First-principles data

## Mo2 Nb1 S8 Ta1 (No. 187), neutral antisite sulfur on the molybdenum sublattice, 36-atom cell
DFT (LDA) results
density of states within about 0.4 eV of the Fermi level: 0.417 states/eV per atom

## ThCr2Si2-type BaRu2As2 (I4/mmm), Sb substituting for As, 1 in 10
DFT-PBE results
density of states within about 0.4 eV of the Fermi level: 0.428 states/eV per atom

## TiTaNb2N4 (P3m1), Zr substituting for Ta, 1 in 4
DFT-PBE results
density of states within about 0.4 eV of the Fermi level: 0.320 states/eV per atom

## ZrCu5 (F-43m), neutral Cu vacancy (16-fold site), 24-atom cell
DFT-PBEsol results
density of states within about 0.4 eV of the Fermi level: 0.493 states/eV per atom

## Au2Bi (Fd-3m), neutral Bi vacancy, 24-atom cell
PBE+D3 results
density of states within about 0.4 eV of the Fermi level: 0.329 states/eV per atom

## rutile-type ruthenium dioxide
revTPSS results
density of states within about 0.4 eV of the Fermi level: 0.598 states/eV per atom

## Sb (antimony) (No. 12), under +0.75% of biaxial strain in the (11-20) plane
DFT (r2SCAN) results
remark: doubtful
density of states within about 0.4 eV of the Fermi level: 0.153 states/eV per atom

## La1 Sc7 (No. 187)
vdW-DF-C09 results
density of states within about 0.4 eV of the Fermi level: 1.700 states/eV per atom

## AlB2-type NbB2 (P6/mmm), Ti substituting for Nb, under +1.2% of biaxial strain in the (0001) plane, 1 in 8
DFT (LDA) results
density of states within about 0.4 eV of the Fermi level: 0.310 states/eV per atom

## Hf2SSe2Te (Pm), neutral Se-on-S antisite, 24-atom cell
rev-vdW-DF2 results
remark: doubtful
density of states within about 0.4 eV of the Fermi level: 0.106 states/eV per atom

## O6 Re1 W1 (No. 123), neutral vacancy on the oxygen sublattice (next to 1 Re and 1 W), 32-atom cell
DFT-PBE results
density of states within about 0.4 eV of the Fermi level: 0.247 states/eV per atom

## C1 N1 Nb2 (No. 166)
AM05 results
density of states within about 0.4 eV of the Fermi level: 0.324 states/eV per atom